crystal  symmetry  system  theory  result  observed
Ac2 O6 Ru1  P2₁/c, #14  -  r²SCAN  mean atomic volume 15.6 A^3/atom  -
ZrB (zirconium monoboride)  R3̄m, #166  (0001) facet  r²SCAN  E_ads(H) from r2SCAN -1.29 eV  -
KBO₂ (potassium metaborate)  R3̄c, #167  (011̄2) facet, atoms: as cut  r2SCAN+rVV10  ionization potential (semilocal DFT) 4.20 eV; electron affinity χ from a semilocal functional -0.64 eV  -
pyrochlore Cd₂Ir₂O₇  -  -  GGA-PBEsol  magnetization M 0.00 Bohr magnetons per atom  -
BaAl2Ge2  P-3m1  -  r²SCAN  volumetric mass density 4.51 g/cm^3; energy above the convex hull of competing phases 17 meV atom⁻¹; atomisation energy per atom 3.88 eV per atom; DOS at the Fermi level 0.07 per eV per atom  -
Ag8 F28 Sc4 V1 Zn3 (1 1̄ 0)  P1̄, #2  -  r²SCAN  surface energy σ 0.44 J/m²  -
BaCaZnP2  Cmc21  -  HSE  calculated band gap 1.19 eV  -
Ga3 Pd1 Sr2  P6̄m2, #187  -  r²SCAN  mean atomic volume 25.2 A^3/atom  -
Cu1 La1 Si1  P6₃/mmc, #194  -  r²SCAN  formation energy per atom -0.67 eV per atom  -
Al3 Ni1 Zr2 (213̄1)  R3̄m, #166  -  r²SCAN  surface energy σ 2.04 J/m²  -
alpha-titanium  P6₃/mmc, #194  -  r²SCAN  compression modulus 118 GPa  bulk modulus = 107.3 GPa (300 K)
N1 Sc1 Zr3 (2 1 1)  Pm3̄m, #221  -  GGA-PBEsol  surface energy σ 1.95 J/m²  -
Bi2 Pd3 Se2  C2/m, #12  -  r²SCAN  mean atomic volume 22.3 A^3/atom  -
Cd1 Hg2 Se3  Cc, #9  interstitial H (Hᵢ)  r2SCAN+rVV10  binding energy of a single interstitial H atom -0.91 eV; V(host + one H atom) − V(host) 21.5 Å^3; ΔM_tot of the cell on adding one H atom 0.00 Bohr magnetons  -
antiperovskite Ti₃TlN (1 0 0)  -  -  r²SCAN  surface energy σ 1.68 J/m²  -
AuIn31Sn16S16  P1  -  HSE  calculated band gap 0.38 eV  -
PdO₂ (palladium dioxide)  P3̄m1, #164  -  r²SCAN  rigidity modulus 41 GPa; elastic modulus 101 GPa  -
As2 Ba2 Cu1 O8  C2/m, #12  -  HSE  calculated band gap 4.19 eV  -
ordered Sn₀.₇₅Ge₀.₂₅Te  Pm3̄m, #221  -  HSE  calculated band gap 0.00 eV  -
SrPtSi2  Cmcm  (150) surface  r2SCAN+rVV10  E_vac − EF 3.80 eV  -
Co1 Cu1 Fe2 Pt4  P4mm, #99  -  r²SCAN  highest magnetic moment on any atom 3.30 Bohr magnetons; saturation magnetization 1.04 T; magnitude of the spin polarisation of the Fermi-level density of states 53 %; energy gain of the FM state over the most stable alternative spin configuration 10 meV per magnetic atom  -
Cs12Hg11SnSb12Se36  Cm  -  HSEsol  calculated band gap 1.42 eV  -
olivine-type Mn₂SiS₄  -  -  HSE  calculated Eg^dir 2.47 eV  -
defect chalcopyrite cadmium indium telluride  -  -  HSE  calculated Eg^dir 1.67 eV  smallest direct gap = 1.25 eV (293 K, unpolarized, optical absorption)
C16 Hf1 Nb8 Ta7  P1̄, #2  -  r²SCAN  compression modulus 319 GPa  -
C2 Mn3 (011̄2)  R3̄c, #167  -  r²SCAN  E_vac − EF 4.14 eV  -
LaSb₂ (lanthanum diantimonide)  Cmce, #64  (1 0 0) facet  r2SCAN+rVV10  E_vac − EF 3.97 eV  -
As1 Bi1 In2 S6  Cm, #8  -  r2SCAN+rVV10  volumetric mass density 5.08 g/cm^3; energy above the convex hull of competing phases 51 meV atom⁻¹; atomisation energy per atom 3.41 eV per atom  -
HfOs  Pm-3m  (110) surface  r²SCAN  E_vac − EF 4.54 eV  -
Al1 Ga2 N3 (0 1 0)  Imm2, #44  -  r²SCAN  electron affinity χ from a semilocal functional 3.27 eV; ionization potential (semilocal DFT) 6.23 eV  -
Co1 Ga8 Sc2  P4/mmm, #123  -  r²SCAN  mean atomic volume 16.2 A^3/atom  -
C2 Cd1 Zr3  P6₃/mmc, #194  -  r²SCAN  mean atomic volume 16.6 A^3/atom  -